Simulation summary

crystal  symmetry  case  functional  remark  result
low-density amorphous InGaZnO4 (4.75 g/cm³)  -  Zn atom (bonded to 3 O and 1 H; to 3 O without the defect; 1.69 Å from the defect) at an O vacancy holding one H (charge -1; as H on metal; the missing O was bonded to 2 Ga and 1 Zn; nearest metals Zn at 1.7 Å, Ga at 1.7 Å, Ga at 2.9 Å, Ga at 3.5 Å and In at 3.8 Å)  DFT-r2SCAN  not checked against measurements; a learned potential made the glass; metals trap two of the electrons, and in HSE06 such forms are almost never as stable as charge +1; without the cell's charged background, about 0.2 eV higher per unit of positive charge; with the core hole its sign may differ  initial-state Zn 1s binding-energy shift (relative to its element's mean in the defect-free film) 0.29 eV; initial-state Zn 1s binding-energy shift (relative to the same atom without the defect) 0.10 eV
AlB2  P6/mmm, #191  -  r²SCAN + SOC  not checked against measurements  Fermi surface area summed over both spins 33.4 Å⁻²; mean Fermi velocity 15.8 ×10⁵ m/s; density of states at the Fermi level 0.117 states/(eV atom)
hcp Ru(0001) / Ca-terminated CrB-type CaSi(010) junction  -  listed from the bottom up, matched at 6:2 surface cells, strained by up to 2%, close-packed rows parallel  DFT-r2SCAN  this method missed its lab check; an idealized interface; a lower structure may exist  work of adhesion (between the lower Ru and the upper CaSi) 2.42 J/m²
CH3CH* → CH3* + CH* on the Ni/Si-terminated NiSi(010) surface (b < a < c)  -  -  optB88-vdW//rev-vdW-DF2  not checked against measurements  reaction energy (each species adsorbed separately) -0.11 eV